DFT results

When amorphous indium zinc oxide (1:2 In:Zn) with one O replaced by N (at the oxygen position bound to zinc at 1.92, 1.99 and 2.08 Å and to indium at 2.10 Å before defect formation) is calculated with HSE06 (remark: a learned potential made the glass; not checked against measurements, and a related check on crystals missed; a single hole may be bound too weakly; one site in one model), the (+/0) level's depth below the conduction band minimum is -0.17 eV, the (0/−) level's depth below the conduction band minimum is 0.95 eV, the (+/0) level relative to the valence band maximum is 2.22 eV and the (0/−) level relative to the valence band maximum is 1.10 eV. When the reaction Si-H + HBr → Si-Br + H2 of one molecule with one Si-H bond in a-SiN:H with 20 at.% H (Si₄₄N₆₂H₂₆ model) (at one 1.48 Å bond picked for a low transition state, with the attacked Si bonded to H at 1.48, N at 1.74, N at 1.75 and N at 1.78 Å, and the leaving H to 1 Si, in the product) is calculated with r²SCAN+rVV10 (remark: the glass is a bond-switching model), the q_Bader(attacked Si) is 2.97 e and the Bader charge of the bromine from the molecule is -0.70 e. We ran r²SCAN ΔSCF on a Ga atom (neighbours O at 1.82, 1.87, 1.90, 2.01 and 2.12 Å; nearest metal Zn at 2.84 Å) in a-InGaZnO (In:Ga:Zn = 3:1:2) (quenched structure 1, no defects) (remark: not checked against measurements; a learned potential made the glass) and found that its Ga 2p core-level binding energy shift relative to the Ga average in the defect-free film is 0.03 eV. We ran RPBE//rev-vdW-DF2 on MoCpN adsorbed on Mo(110) (remark: the same calculation in rev-vdW-DF2 missed its lab check) and found that its E_f (vs. Mo(s), CH₄(g), NH₃(g), H₂(g)) is 5.44 eV. When the decomposition of SiH₄* into SiH₃* and H* over Ni/Si-terminated NiSi(010) (lattice constants ordered b < a < c) is calculated with harmonic transition-state theory on rev-vdW-DF2 (remark: this method missed its lab check on barriers), the decadic logarithm of the forward rate coefficient in s⁻¹ at 200 °C is 12.1, the decadic logarithm of the forward rate coefficient in s⁻¹ at 300 °C is 12.3, the decadic logarithm of the forward rate coefficient in s⁻¹ at 400 °C is 12.4 and the base-10 logarithm of the reactive sticking coefficient at 300 °C is 0.0. When the gas-phase dissociation InH2(OEt)⁺ → InH2 + OEt⁺ (rearranged) is calculated with ωB97M-V//ωB97X-D3(BJ) (remark: not checked against measurements), the 0 K dissociation energy is 0.96 eV. When the gas-phase reaction TeBr2 + NH3 → TeBr(NH2) + HBr is calculated with CCSD(T)//PBE0-D3(BJ) (remark: not checked against measurements; the barrier from the reactants' complex may be much higher), the one-step enthalpic barrier at 298 K, measured from the isolated reactants is 112.9 kJ/mol. When the Mg_{Ga}-V_{Ga} associate in wurtzite GaN (charge -1, spin 3/2, about C1 symmetry, nucleus: Ga with 4 N at 1.93 to 1.95 Å, 5.15 Å from the atom with the most spin) is calculated with PBEsol on HSE06 geometries (remark: the sign means little, as η is near 1), the e²qQ/h for ⁶⁹Ga is -8.69 MHz. We ran r²SCAN on HSE06 geometries on the Au_{Si}-N_{Si} associate in c-Si (charge 0, spin 1, about C3v symmetry, nucleus: Si with 4 Si at 2.35 to 2.36 Å, 7.7 Å from the atom with the most spin, mean of 6 alike) (remark: the ground state is unsure) and found that its ∫(ρ↑ − ρ↓) dV over the atom's Voronoi cell is 0.017 electrons. We ran optB88-vdW//rev-vdW-DF2 on the splitting of SiH₃N(CH₃)₂* into N(CH₃)₂* and SiH₃* on the NbSi₂(101̄2) surface with silicon as the outermost layer (remark: not checked against measurements) and found that its Δ_rE for separately adsorbed species is -0.41 eV. When an O atom (bonded to 1 In, 1 Ga and 1 Zn at 1.83 to 2.18 Å) in amorphous InGaZnO4 of low density (5.53 g/cm³) (defect-free, quenched sample 3) is calculated with HSE06 on r²SCAN geometries (remark: such values missed their lab check; a learned potential made the glass), the oxygen-17 quadrupolar coupling C_Q is 4.69 MHz. When interstitial H in amorphous In-Ga-Zn-O with an In:Ga:Zn atomic ratio of 5:1:6 (mean over samples) is calculated with DD-PBE0 + transition-state theory with r²SCAN prefactors (remark: a learned potential made the glass; the activation energy is too high, to judge by measurements), the base-10 logarithm of the defect diffusivity in cm²/s at 100 °C in the +1 charge state is -15.9, the base-10 logarithm of the defect diffusivity in cm²/s at 200 °C in the +1 charge state is -12.9, the base-10 logarithm of the defect diffusivity in cm²/s at 300 °C in the +1 charge state is -10.9 and the base-10 logarithm of the defect diffusivity in cm²/s at 400 °C in the +1 charge state is -9.5.